trigonal VNbCSn (P-3m1) / LDA / density of electronic states g(E) within roughly 0.2 eV on either side of the Fermi level 0.569 states/eV per atom
AlB2-type zirconium boride, uniaxial [1-100] strain of -1.6% / LAK / density of electronic states g(E) within roughly 0.2 eV on either side of the Fermi level 0.095 states/eV per atom / total energy per atom referenced to zero strain 4.826 meV/atom / uniaxial stress σ (positive in tension) -9.271 GPa
orthorhombic Pd4ScHfMg2Sr2 (C222) / HISS+SOC / density of electronic states g(E) within roughly 0.2 eV on either side of the Fermi level 0.467 states/eV per atom
LaCu2Al (R-3m) / LAK / density of electronic states g(E) within roughly 0.2 eV on either side of the Fermi level 0.633 states/eV per atom / average Fermi velocity 4.294 10⁵ m/s
cubic Ta (elemental tantalum) (Im-3m), uniaxial [111] strain of +2.4% / AM05+SOC / density of electronic states g(E) within roughly 0.2 eV on either side of the Fermi level 1.402 states/eV per atom / average Fermi velocity 5.743 10⁵ m/s / total energy per atom referenced to zero strain 5.685 meV/atom / uniaxial stress σ (positive in tension) 4.523 GPa
CuCoPd2As2 (P-4m2) / AM05 / density of electronic states g(E) within roughly 0.2 eV on either side of the Fermi level 0.756 states/eV per atom / spin polarization near the Fermi level 10.83 % / largest local spin magnetic moment μ_spin 0.446 μ_B
fluorite-type Sn2Pt, -2.4% biaxial strain parallel to (110) / GGA-PBEsol / density of electronic states g(E) within roughly 0.2 eV on either side of the Fermi level 0.346 states/eV per atom / average Fermi velocity 8.441 10⁵ m/s / total energy per atom referenced to zero strain 10.28 meV/atom / avg. in-plane stress (+ = tension) -3.060 GPa
tetragonal CuRuHfSi2 (I-4m2), +2.25% biaxial strain parallel to (001) / TM / density of electronic states g(E) within roughly 0.2 eV on either side of the Fermi level 0.641 states/eV per atom / total energy per atom referenced to zero strain 10.08 meV/atom / avg. in-plane stress (+ = tension) 5.192 GPa
TaNb2C2 (R-3m) / BEEF-vdW / density of electronic states g(E) within roughly 0.2 eV on either side of the Fermi level 0.381 states/eV per atom
trigonal NbTaSi2C4 (P3m1), (10-10) biaxial strain, ε∥ = -4.5%, ε⊥ = 0 / optB88-vdW (remark: doubtful) / density of electronic states g(E) within roughly 0.2 eV on either side of the Fermi level 0.333 states/eV per atom
hexagonal SnInV4C2 (P-6m2) / GGA-PBEsol / density of electronic states g(E) within roughly 0.2 eV on either side of the Fermi level 0.714 states/eV per atom / modulus of rigidity (Hill average) 101.7 GPa / Young's modulus E in the Hill approximation 254.5 GPa / C11 299.2 GPa / C12 94.20 GPa / C13 114.2 GPa
monoclinic MoVTi2C4 (P2/m) / r2SCAN-L / density of electronic states g(E) within roughly 0.2 eV on either side of the Fermi level 0.406 states/eV per atom